Computed values

crystal  system  functional  remark  initial-state O 1s core-level binding energy shift relative to the O average in the defect-free film [eV]  initial-state ΔBE(O 1s) vs. the same atom without the defect [eV]
amorphous InGaZnO4 (cooled at 270 K/ps)  O atom (bonded to 2 In and 1 Zn; 2.58 Å from the defect) at interstitial H (charge -1; as H on metal; nearest metals Zn at 1.6 Å, Zn at 1.8 Å, In at 2.7 Å, Zn at 3.2 Å and Zn at 3.6 Å)  r²SCAN  not checked against measurements; a learned potential made the glass; the structure isn't a minimum in HSE06; usually not the lowest form at this charge; without the cell's charged background, about 0.2 eV higher per unit of positive charge; with the core hole its sign may differ  -0.55  -0.68
amorphous In-Zn-O with In:Zn = 2:1  O atom (bonded to 3 In and 1 Zn; to 4 In without the defect; 2.97 Å from the defect) at interstitial H (charge -1; as H on metal; nearest metals Zn at 1.7 Å, In at 1.8 Å, Zn at 3.0 Å, In at 3.2 Å and In at 3.3 Å)  r²SCAN  not checked against measurements; a learned potential made the glass; usually not the lowest form at this charge; without the cell's charged background, about 0.2 eV higher per unit of positive charge; with the core hole its sign may differ  0.22  0.03
In-Ga-Zn oxide (amorphous, 3:1:2 metal atomic ratio)  O atom (bonded to 1 In and 3 Zn; 3.48 Å from the defect) at an O vacancy (charge 0; the missing O was bonded to 3 In; nearest metals In at 1.3 Å, In at 1.9 Å, In at 2.6 Å, In at 3.6 Å and Zn at 3.8 Å)  r²SCAN  not checked against measurements; a learned potential made the glass; with the core hole its sign may differ  0.31  -0.04
amorphous In-Ga-Zn oxide (In:Ga:Zn = 2:1:1)  O atom (bonded to 1 In, 1 Ga and 1 Zn; 3.40 Å from the defect) at interstitial H (charge -1; as H on metal; nearest metals Zn at 1.6 Å, In at 2.0 Å, In at 2.4 Å, Zn at 2.8 Å and Ga at 3.7 Å)  r²SCAN  not checked against measurements; a learned potential made the glass; usually not the lowest form at this charge; includes a lasting rearrangement of the glass; without the cell's charged background, about 0.2 eV higher per unit of positive charge; with the core hole its sign may differ  -0.47  -0.03